Compound  Space group  System  Functional  Cell volume per atom [Å³/atom]
Hf2TiSnS4Se4  C2/m  -  r²SCAN+rVV10  23.2
zinc-blende SiGe  -  +0.75% strain applied along the [110] axis  GFN1-xTB (tight binding)  23.2
Y2AlInO6  Cm  biaxially strained by -3% in the (100) plane  GGA-PBEsol  12.3
MgZnO2  P3m1  +1.5% strain applied along the [0001] axis  rigid-ion Morse (force field)  11.9
PtCu  Pmmn  -  r²SCAN  13.6
Mg2NiO3  Immm  -1.5% strain applied along the [100] axis  rigid-ion Morse (force field)  9.3
Rb2HgGeSe4  I-42m  -  SCAN+rVV10  29.2
AgZn2InSe4  I-42m  -  r²SCAN+rVV10  24.9